- HfAl2 (Fd-3m): r²SCAN electrical resistivity due to phonon scattering at 300 K in the direction of highest conductivity, calculated with r²SCAN 23.32 uOhm cm, resistivity anisotropy ρ_max/ρ_min (r2SCAN) 1, phonon contribution to the electrical resistivity at 77 K (Ziman formula) 3.40 uOhm cm, phonon-limited (1/ρ)(dρ/dT) at T = 300 K from r2SCAN 0.374 % per K, τ_Drude (300 K, r2SCAN) 44.1 fs, unscreened plasma frequency ωp from the r²SCAN functional 2.18 eV
- BaNi2P2 (I4/mmm): r²SCAN electrical resistivity due to phonon scattering at 300 K in the direction of highest conductivity, calculated with r²SCAN 26.00 uOhm cm, resistivity anisotropy ρ_max/ρ_min (r2SCAN) 2.93, ρph(77 K) from Ziman's formula with r2SCAN 5.50 uOhm cm, phonon-limited (1/ρ)(dρ/dT) at T = 300 K from r2SCAN 0.365 % per K, τ_Drude (300 K, r2SCAN) 5.9 fs, unscreened plasma frequency ωp from the r²SCAN functional 4.97 eV
- NaPb3 (Pm-3m): r²SCAN electrical resistivity due to phonon scattering at 300 K in the direction of highest conductivity, calculated with r²SCAN 29.20 uOhm cm, resistivity anisotropy ρ_max/ρ_min (r2SCAN) 1, ρph(77 K) from Ziman's formula with r2SCAN 7.01 uOhm cm, phonon-limited (1/ρ)(dρ/dT) at T = 300 K from r2SCAN 0.34 % per K, τ_Drude (300 K, r2SCAN) 3.1 fs, unscreened plasma frequency ωp from the r²SCAN functional 7.34 eV
- θ-CuAl2 (I4/mcm): r²SCAN electrical resistivity due to phonon scattering at 300 K in the direction of highest conductivity, calculated with r²SCAN 5.42 uOhm cm, resistivity anisotropy ρ_max/ρ_min (r2SCAN) 1.04, ρph(77 K) from Ziman's formula with r2SCAN 0.68 uOhm cm, phonon-limited (1/ρ)(dρ/dT) at T = 300 K from r2SCAN 0.382 % per K, τ_Drude (300 K, r2SCAN) 11.5 fs, unscreened plasma frequency ωp from the r²SCAN functional 8.72 eV
- Li4BaCaPt4 (P4/mmm): r²SCAN electrical resistivity due to phonon scattering at 300 K in the direction of highest conductivity, calculated with r²SCAN 6.40 uOhm cm, resistivity anisotropy ρ_max/ρ_min (r2SCAN) 3.27, ρph(77 K) from Ziman's formula with r2SCAN 2.24 uOhm cm, phonon-limited (1/ρ)(dρ/dT) at T = 300 K from r2SCAN 0.362 % per K, τ_Drude (300 K, r2SCAN) 20.1 fs, unscreened plasma frequency ωp from the r²SCAN functional 4.52 eV
- LuPd3 (Pm-3m): r²SCAN electrical resistivity due to phonon scattering at 300 K in the direction of highest conductivity, calculated with r²SCAN 8.69 uOhm cm, resistivity anisotropy ρ_max/ρ_min (r2SCAN) 1, ρph(77 K) from Ziman's formula with r2SCAN 1.63 uOhm cm, phonon-limited (1/ρ)(dρ/dT) at T = 300 K from r2SCAN 0.35 % per K, τ_Drude(300 K) 23.0 fs, unscreened plasma frequency ωp from the r²SCAN functional 4.95 eV
- HfZrAu (I4mm): r²SCAN electrical resistivity due to phonon scattering at 300 K in the direction of highest conductivity, calculated with r²SCAN 25.95 uOhm cm, resistivity anisotropy ρ_max/ρ_min (r2SCAN) 1.19, ρph(77 K) from Ziman's formula with r2SCAN 5.86 uOhm cm, phonon-limited (1/ρ)(dρ/dT) at T = 300 K from r2SCAN 0.34 % per K, τ_Drude (300 K, r2SCAN) 13.5 fs, unscreened plasma frequency ωp from the r²SCAN functional 3.64 eV
- B2 ScRh: r²SCAN electrical resistivity due to phonon scattering at 300 K in the direction of highest conductivity, calculated with r²SCAN 3.64 uOhm cm, resistivity anisotropy ρ_max/ρ_min (r2SCAN) 1, phonon contribution to the electrical resistivity at 77 K (Ziman formula) 0.52 uOhm cm, phonon-limited (1/ρ)(dρ/dT) at T = 300 K from r2SCAN 0.37 % per K, τ_Drude (300 K, r2SCAN) 65.6 fs, unscreened plasma frequency ωp from the r²SCAN functional 4.53 eV
- Pd2Hg (Cmmm): r²SCAN electrical resistivity due to phonon scattering at 300 K in the direction of highest conductivity, calculated with r²SCAN 6.01 uOhm cm
- YThGa4 (P6/mmm): r²SCAN electrical resistivity due to phonon scattering at 300 K in the direction of highest conductivity, calculated with r²SCAN 34.39 uOhm cm, resistivity anisotropy ρ_max/ρ_min (r2SCAN) 1.45, ρph(77 K) from Ziman's formula with r2SCAN 7.83 uOhm cm, phonon-limited (1/ρ)(dρ/dT) at T = 300 K from r2SCAN 0.35 % per K, τ_Drude(300 K) 8.4 fs, unscreened plasma frequency ωp from the r²SCAN functional 3.90 eV
- rock-salt TiN: r²SCAN electrical resistivity due to phonon scattering at 300 K in the direction of highest conductivity, calculated with r²SCAN 16.48 uOhm cm, resistivity anisotropy ρ_max/ρ_min (r2SCAN) 1, phonon contribution to the electrical resistivity at 77 K (Ziman formula) 1.19 uOhm cm, phonon-limited (1/ρ)(dρ/dT) at T = 300 K from r2SCAN 0.43 % per K, τ_Drude (300 K, r2SCAN) 4.8 fs, unscreened plasma frequency ωp from the r²SCAN functional 7.86 eV; vs experimental value: plasma energy 7 eV
- L12 Pt3In (Pm-3m): r²SCAN electrical resistivity due to phonon scattering at 300 K in the direction of highest conductivity, calculated with r²SCAN 20.99 uOhm cm